Computed values

crystal, symmetry, system, functional, remark, E_form [eV]
Pd₂Zr, "I4/mmm, No. 139", "neutral C at an interstitial site (Cᵢ), 27-atom cell, Zr-rich", r²SCAN, -, 1.1
HfZrTiPd2Ni2As4, Pm, "neutral As vacancy (7-fold site), 44-atom cell, from the pure elements", r2SCAN+SOC, doubtful: it includes the strain energy of another functional's geometry, 3.2
Ba2UCoS6, Fm-3m, "neutral U vacancy, 40-atom cell, from the pure elements", AM05, doubtful: it includes the strain energy of another functional's geometry, 6.1
Cu₃Au₁₃, "Amm2, No. 38", "neutral Au vacancy (V_Au) (site 5 of 7), 32-atom cell, Au-rich", HSE, doubtful: it includes the strain energy of another functional's geometry, 0.8
Sn2Ge4SeTe5, Pm, "neutral Te vacancy (site 5 of 5), 48-atom cell, from the pure elements", r²SCAN, doubtful, 1.5
ZnBa₂AsSb, "P2₁/m, No. 11", "neutral As vacancy (V_As), 30-atom cell, from the pure elements", HSE, doubtful: it includes the strain energy of another functional's geometry, 2.7
SrNi4SbAs2, P4/mmm, "neutral H interstitial, 32-atom cell, from the pure elements", r²SCAN, -, 0.4
GaIn₇P₆As₂, "Pm, No. 6", "neutral In-on-As antisite defect (In_As) (next to 4 In), 32-atom cell, from the pure elements", MACE-MPA-0 (machine-learned potential), -, 1.7
Ru2Rh3CoAl6, I4/mmm, "neutral Co-on-Rh antisite (site 1 of 2), 24-atom cell, from the pure elements", r²SCAN, -, 1.4
AgAu₅, "P4/mmm, No. 123", "neutral C at an interstitial site (Cᵢ), 24-atom cell, Ag-rich", vdW-DF-cx, doubtful: it includes the strain energy of another functional's geometry, 4.2
ZnPdNbTi, "P4mm, No. 99", "neutral Ti-on-Pd antisite defect (Ti_Pd), 32-atom cell, from the pure elements", GGA-PBEsol, -, 1.5
MoWNb₂, "F4̄3m, No. 216", "neutral Nb vacancy (V_Nb) (next to 4 Nb and 4 W), 32-atom cell, from the pure elements", r²SCAN, -, 3.5
GaSnCsF₆, "P1, No. 1", "neutral H at an interstitial site (Hᵢ), 27-atom cell, from the pure elements", SevenNet-l3i5 (machine-learned potential), -, 1.2
Cu₇Pt₃, "P1̄, No. 2", "neutral Cu vacancy (V_Cu) (site 4 of 4), 30-atom cell, Pt-rich", MACE-MPA-0 (machine-learned potential), -, 1.0
NiRh₃, "I4/mmm, No. 139", "neutral Ni vacancy (V_Ni), 32-atom cell, Rh-rich", GGA-PBEsol, -, 1.8
SnCuAgTe₃, "P2₁/m, No. 11", "neutral Te-on-Sn antisite defect (Te_Sn), 24-atom cell, from the pure elements", r2SCAN+rVV10, doubtful: it includes the strain energy of another functional's geometry, 0.6